[r2SCAN on r2SCAN+rVV10 geometries] Pt(111) (clean surface), adsorbed product of the step H2O → OH* + H* (H2O dissociates at a bond to H), adsorbed at a surface density of 0.94 × 10¹⁴ per cm² (remark: the program warned about the relaxation's electronic state; the product may have lower forms): work function with the adsorbate = 5.54 eV